First-principles data

HSE06 hybrid DFT predicts that the (10-11) surface of A-type Y2O3 (P-3m1) (11.1 Å film) has a mean distance to the nearest neighbour of 2.139 Å, a distance between the film's outermost nuclei of 10.35 Å and a shortest distance between two atoms of 2.034 Å.